crystal & space group & system & theory & remark & magnetic moment [μB per atom] \\
\hline
(100) tetragonal Cl5 Cs2 F1 Ir1 surface & I4mm & 10.7 Å thick film & HSE & - & 0.11 \\
tetragonal Ba1 Cl4 Eu3 H4 & I4mm & - & GGA-PBEsol & - & 1.75 \\
Al5 Ni1 & - & film, in (110) orientation,, thickness of about 8 Å, with substitution of the outermost Al by Ti & r²SCAN & - & 0.28 \\
Co2Pt3 & I4/mmm & - & HSE12s & - & 1.10 \\
orthorhombic I3 Pu1 & Cmcm & free-standing 2D crystal, 1-layer & r²SCAN+D3(BJ) & - & 1.25 \\
HfZr2TiMo2O12 & P1 & - & SCAN+rVV10 & - & 0.22 \\
(110) tetragonal Cr1 Ru5 Si4 surface & P4/mmm & 8.2 Å thick film & HSE & not the ground state & 0.25 \\
(110) full-Heusler Rh$_2$NiSn surface & - & 4.3 Å thick film & GGA-PBEsol & - & 0.42 \\
(100) tetragonal Ag2 Ba2 Co1 O2 Se2 surface & I4/mmm & 6.0 Å thick film & r²SCAN & - & 0.32 \\
(001) perovskite CaRuO$_3$ surface & - & 10.6 Å thick film & HSE & - & 0.40 \\
TiCrGa6 & P4/mmm & - & r²SCAN & - & 0.29 \\
orthorhombic O5 Rh1 W1 & Pmma & - & DFT-LDA & - & 0.00 \\
NdTe2 & P4/nmm & - & HSE & - & 1.04 \\
(11$\bar{2}$0) trigonal Co3 Ni2 Rh1 surface & P3m1 & 5.1 Å thick film & HSE & doubtful: the run may have ended in a false, metastable or unconverged electronic or spin state & 1.51 \\
(0001) rhombohedral Al1 Co2 Fe2 surface & R$\bar{3}$m & 12.3 Å thick film & TM & - & 1.63 \\
(0001) rhombohedral F6 Mg1 Mn2 surface & R$\bar{3}$ & 20.3 Å thick film & r²SCAN+rVV10 & - & 1.11 \\
(110) tetragonal Co2 Fe1 Ni2 Pt5 surface & P4/mmm & 3.8 Å thick film & GGA-PBEsol & - & 1.09 \\
VCu2 & I4/mmm & (100) surface, 8.8 Å film & r²SCAN+D3(BJ)-ATM & - & 0.28 \\
tetragonal Ag2 Cr1 Pd1 & P4/mmm & - & DFT-LDA & - & 1.07 \\
Ca2 Mn1 O4 & - & film, in (010) orientation,, ~14 Å thick, indexed on the ordered crystal's axes, outermost Ca replaced by Pb & DFT-LDA & - & 0.43 \\
(110) orthorhombic Cu1 Mn1 Se3 Sr1 surface & Cmcm & 7.5 Å thick film & GGA-PBEsol & - & 0.67 \\
(111) L12 VCo$_3$ surface & - & 8.0 Å thick film & GGA-PBEsol & doubtful & 0.56 \\
WRh & - & (110) film, about 8 Å thick ({100} on the underlying cubic axes), with Co for the outermost Rh & GGA-PBEsol & - & 0.16 \\
tetragonal Co3 Mn4 Rh1 & I4/mmm & - & r²SCAN+rVV10 & - & 2.04 \\